compound, symmetry, theory, computed direct band gap [eV], ρ_calc [g/cm³], E_hull (compound itself excluded from the hull) [meV/atom]
SnNbO3F, Pna21, HSE, 4.08, 4.39, 124